compound  symmetry  system  functional  remark  result
Si3N4 (silicon nitride)  -  silicon recoil atom, β-Si3N4 lattice, 182 atoms, T = 0 K, one run, 22.6 eV primary knock-on atom with 4 bonds to N, launched about 3° from directly towards one bond partner, at 3° to the vector to a bonded neighbour and 90° to c, aimed to pass 0.1 Å from the N atom 1.7 Å ahead  HSE06 on r2SCAN geometries  not checked against measurements  trajectory's peak potential energy above that of the defect-free crystal 17.35 eV
hexagonal SiC (silicon carbide)  P63mc  carbon recoil atom, 4H, [0.59 -1 0.41 -0.04] PKA from one of the symmetry-inequivalent sites, CN = 4 (Si), 192-atom box, 0 K, E_PKA = 29.7 eV, 34° off a NN direction, impact parameter b = 0.4 Å for C at 3.0 Å downrange, single run  HSE06 on r2SCAN geometries  not checked against measurements  trajectory's peak potential energy above that of the defect-free crystal 26.02 eV
hexagonal AlN (aluminum nitride)  P63mc  aluminum recoil atom, wurtzite phase, primary knock-on atom with 4 N nearest neighbors, 192-atom simulation cell, T = 0 K, initial velocity along [-0.51 0.89 -0.38 -1], 42° from the vector to a nearest neighbor, aimed 0.5 Å wide of the N atom 4.3 Å ahead, one 51.4 eV recoil event  PBEsol on r2SCAN geometries  not checked against measurements  trajectory's peak potential energy above that of the defect-free crystal 34.23 eV
cubic MgO (magnesia)  Fm-3m  oxygen recoil atom, primary knock-on atom with 6 bonds to Mg, given 35.7 eV of kinetic energy along [0.59 -0.85 -1], 46° from head-on with a bonded neighbor, aimed 0.8 Å wide of the Mg atom 3.5 Å ahead, one 184-atom simulation at 0 K  r2SCAN molecular dynamics  -  potential energy relative to the perfect crystal at 27.68 fs 20.29 eV; potential energy relative to the perfect crystal at 42.84 fs 23.92 eV; potential energy relative to the perfect crystal at 62.86 fs 27.06 eV; potential energy relative to the perfect crystal at 93.24 fs 21.41 eV; potential energy relative to the perfect crystal at 139.22 fs 21.59 eV; potential energy relative to the perfect crystal at 211.3 fs 18.64 eV